HfZr3O8 (Amm2); HSE06@PBE; calculated band gap 6.15 eV
YGaN2 (I41/amd); PBEsol; volume 12.3 Å³ per atom
Mg2Zn2SeTe3 (Pmm2); PBE; longest distance from Se to its first shell of neighbours 2.595 Å
HfZrTi2O8 (C222); r2SCAN; calculated band gap 2.65 eV
Al3B4N6P (Imm2); MACE-MPA-0 (machine-learned potential); volume 8.6 Å³ per atom
Y2F3Cl3 (P-6m2); PBEsol; electron effective mass 0.99 electron masses
PbWSe4 (P2/m); rev-vdW-DF2; density 7.957 g/cm³; mean distance to the nearest neighbour 2.597 Å; lattice constant a 5.724 Å; lattice constant b 3.536 Å; lattice constant c 7.323 Å; β of the conventional cell 95.56 °
Ca2AlTaO6 (I4/m); LDA; volume 10.8 Å³ per atom
SiO2 (I41/amd), (100) biaxial strain, ε = +3%; PBEsol; lattice constant c 8.725 Å; density 3.681 g/cm³; mean distance to the nearest neighbour 1.769 Å; shortest distance from Si to its first shell of neighbours 1.768 Å; longest distance from Si to its first shell of neighbours 1.841 Å; strain normal to the (100) plane -1.556 %; vs expt.: unstrained SiO2 (amorphous, fused quartz): density 2200 kg/m³ (298 K)
GaTe, sheet, +1% uniaxial strain in its plane, at right angles to a shortest lattice vector; MACE-MPA-0+D3(BJ) (machine-learned potential); energy relative to the unstrained cell 0.401 meV/atom; uniaxial stress, positive in tension 0.319 N/m
wurtzite MgTe (P63mc), +0.75% biaxial strain in the (0001) plane; PBE (remark: without LO-TO splitting); highest zone-center phonon 251 cm⁻¹
InGaN2 (P3m1), (0001) biaxial strain, ε = +2%; PBEsol; energy relative to the unstrained cell 9.314 meV/atom; mean in-plane stress, positive in tension 5.556 GPa
zinc-blende GaAs (F-43m); GFN1-xTB (tight binding); bulk modulus 56 GPa; vs expt.: bulk modulus 77 GPa (zincblende)
Zn6S3SeTe2 (P3m1), (0001) biaxial strain, ε = +0.8%; PBEsol; strain normal to the (0001) plane -0.436 %
ScAsSe2Te2 (P-6m2); r2SCAN (remark: doubtful); density of states within about 0.2 eV of the Fermi level 0.657 states/eV per atom
AlBN2 (P-4m2), (110) biaxial strain, ε = +2%; PBEsol (remark: doubtful); electron effective mass 0.42 electron masses
nickeline (NiAs); SCAN; density of states within about 0.2 eV of the Fermi level 0.505 states/eV per atom; mean Fermi velocity 5.896 10⁵ m/s
TaWCN (R3m), under uniaxial strain of -1.5% in the [0001] direction; PBEsol; volume 10.6 Å³ per atom
NiAs-type BaO (P63/mmc), (0001) biaxial strain, ε = +0.5%; PBE0+SOC; calculated band gap 4.51 eV; vs expt.: unstrained BaO (rocksalt, Fm-3m): band gap 4.0 eV
Mg2AsBr (R3m); MACE-MPA-0 (machine-learned potential); elastic constant C44 5.76 GPa; Poisson's ratio (Hill average) 0.346; longitudinal speed of sound in a polycrystal 3.916 km/s; transverse speed of sound in a polycrystal 1.903 km/s; elastic Debye temperature 206.3 K
beta-tin Ge; GFN1-xTB (tight binding); lowest optical phonon at the zone centre (negative if imaginary) 76.36 cm⁻¹
SrCaTa2O6 (Amm2); TPSS; density of states within about 0.2 eV of the Fermi level 0.245 states/eV per atom
BaLa3Sb3S (P-6m2); PET-OMat-S (machine-learned potential); volume 40.0 Å³ per atom
Pb2HfTiO6 (Pmm2), (001) biaxial strain, ε = -1%; PBE; lattice constant a 4.013 Å; lattice constant b 7.932 Å; lattice constant c 4.383 Å; density 8.770 g/cm³; mean distance to the nearest neighbour 2.046 Å; shortest distance from O to its first shell of neighbours 1.761 Å
2H-AlN, under uniaxial strain of +1.5% in the [11-20] direction; PBEsol; calculated band gap 4.00 eV; vs expt.: unstrained AlN (P63mc): band gap 6.28 eV
Nb2AsP (P1); PBEsol; volume 16.3 Å³ per atom
YGaPb (P-62m); PBEsol; lattice constant a 7.674 Å; lattice constant c 4.240 Å; density 8.428 g/cm³; mean distance to the nearest neighbour 2.867 Å
Sn3Si5 (P3m1); revPBE (remark: doubtful: it includes the strain energy of another functional's geometry); formation energy 0.22 eV per atom
NbWS2Se2, sheet; r2SCAN+SOC; density of states within about 0.2 eV of the Fermi level 0.502 states/eV per atom
Gd3Cu11B4 (P6/mmm); PBE+U; formation energy -0.01 eV per atom
NbW3S3Se5 (Pm), (001) biaxial strain, ε = +1.2%; GFN1-xTB (tight binding); volume 18.2 Å³ per atom
LiCr3O8 (Pnnm), under uniaxial strain of +1% in the [001] direction; r2SCAN (remark: not the ground state); volume 11.6 Å³ per atom